{"formula": "Al₁₂GaY₄", "sg": "Im-3m, #229", "xc": "r²SCAN", "ε″ (interband, 3 eV)": 15, "ε″ (interband, 5 eV)": 6.9}
{"formula": "Y4Mg3Ni", "sg": "P4/mmm", "xc": "r²SCAN", "ε″ (interband, 0.5 eV)": 55, "ε″ (interband, 0.75 eV)": 36, "ε″ (interband, 1 eV)": 24, "ε″ (interband, 1.25 eV)": 21, "ε″ (interband, 1.5 eV)": 18, "ε″ (interband, 2 eV)": 13}
{"formula": "Sn₃Ag₄Ba₂Sb", "sg": "P-4m2, #115", "xc": "r²SCAN", "ε″ (interband, 0.5 eV)": 83, "ε″ (interband, 0.75 eV)": 47, "ε″ (interband, 1 eV)": 23, "ε″ (interband, 1.25 eV)": 14, "ε″ (interband, 1.5 eV)": 13, "ε″ (interband, 2 eV)": 8.1}
{"formula": "Sn₃RhRu₂Sc₃", "sg": "P-62m, #189", "xc": "r²SCAN", "ε″ (interband, 3 eV)": 16, "ε″ (interband, 5 eV)": 11}
{"formula": "AlMo₆V₂", "sg": "C2/m, #12", "xc": "r²SCAN", "ε″ (interband, 0.5 eV)": 111, "ε″ (interband, 0.75 eV)": 84, "ε″ (interband, 1 eV)": 66, "ε″ (interband, 1.25 eV)": 55, "ε″ (interband, 1.5 eV)": 44, "ε″ (interband, 2 eV)": 34}
{"formula": "AlGa₂Pd₄Ca", "sg": "R-3m, #166", "xc": "r²SCAN", "ε″ (interband, 3 eV)": 5.5, "ε″ (interband, 5 eV)": 5.5}
{"formula": "GaAuCuMn", "sg": "F-43m, #216", "xc": "r²SCAN", "ε″ (interband, 3 eV)": 13, "ε″ (interband, 5 eV)": 8.7}
{"formula": "InIrRuHf", "sg": "F-43m, #216", "xc": "r²SCAN", "ε″ (interband, 3 eV)": 17, "ε″ (interband, 5 eV)": 18}
{"formula": "Bi₂La₄Te", "sg": "I-42d, #122", "xc": "r²SCAN+rVV10", "ε″ (interband, 0.5 eV)": 54, "ε″ (interband, 0.75 eV)": 48, "ε″ (interband, 1 eV)": 26, "ε″ (interband, 1.25 eV)": 16, "ε″ (interband, 1.5 eV)": 10, "ε″ (interband, 2 eV)": 4.9}
{"formula": "ScNi2B2", "sg": "C2/c", "xc": "r²SCAN", "ε″ (interband, 3 eV)": 13, "ε″ (interband, 5 eV)": 7.5}
{"formula": "B20 iron germanide", "xc": "r²SCAN", "ε″ (interband, 0.5 eV)": 56, "ε″ (interband, 0.75 eV)": 36, "ε″ (interband, 1 eV)": 24, "ε″ (interband, 1.25 eV)": 25, "ε″ (interband, 1.5 eV)": 24, "ε″ (interband, 2 eV)": 22}
{"formula": "Ti₈SrS₁₆", "sg": "P-3m1, #164", "xc": "r²SCAN+rVV10", "ε″ (interband, 3 eV)": 3.7, "ε″ (interband, 5 eV)": 8.6}
{"formula": "GaHfPt₂", "sg": "Fm-3m, #225", "xc": "r²SCAN", "ε″ (interband, 3 eV)": 7.8, "ε″ (interband, 5 eV)": 12}
{"formula": "CrRh2Ir", "sg": "P4/mmm", "xc": "r²SCAN", "ε″ (interband, 3 eV)": 17, "ε″ (interband, 5 eV)": 6.4}
{"formula": "La2Pt3Sn", "sg": "P63/mmc", "xc": "r²SCAN", "ε″ (interband, 0.5 eV)": 37, "ε″ (interband, 0.75 eV)": 28, "ε″ (interband, 1 eV)": 27, "ε″ (interband, 1.25 eV)": 20, "ε″ (interband, 1.5 eV)": 32, "ε″ (interband, 2 eV)": 20}
{"formula": "Nb", "sg": "Im-3m", "xc": "r²SCAN", "ε″ (interband, 0.5 eV)": 4.0, "ε″ (interband, 0.75 eV)": 4.2, "ε″ (interband, 1 eV)": 6.9, "ε″ (interband, 1.25 eV)": 11, "ε″ (interband, 1.5 eV)": 14, "ε″ (interband, 2 eV)": 18}